Simulation summary

Zn2STe (11-20) (R3m, #160), film thickness 6.1 Å / HSE06@PBE / ionization potential: 6.1 eV
GaBN2 (P3m1), (11-20) surface, 8.6 Å film / DFT-LDA / ionization potential: 5.5 eV
zinc-blende SiGe (110), H-capped slab of thickness 7.9 Å / PBE0@PBE / ionization potential: 5.3 eV
rh-indium oxide (0001), film thickness 9.7 Å / DFT (PBEsol) / ionization potential: 6.6 eV [lab value: In2O3 (Ia-3): ionisation energy 8.15 eV]